First-principles data

formula  case  functional  remark  result
gas-phase formation of WH₂Br₃ and BH₂Br from WHBr₄ and BH₃ via ligand exchange  -  ωB97X-D3(BJ)  -  reaction entropy at 298 K and 1 bar 31.9 J/(mol K); zero-point contribution to the reaction enthalpy 0.4 kJ/mol
a-InGaZnO (In:Ga:Zn = 1:4:1)  O atom (bonded to 3 Ga; 3.43 Å from the defect) at an O vacancy (charge 0; the missing O was bonded to 2 Ga and 1 Zn; nearest metals Ga at 1.5 Å, Ga at 1.6 Å, Zn at 2.7 Å, Ga at 3.0 Å and Ga at 3.5 Å)  HSE06 on r²SCAN geometries  such values missed their lab check; a learned potential made the glass  quadrupole coupling C_Q of ¹⁷O 6.27 MHz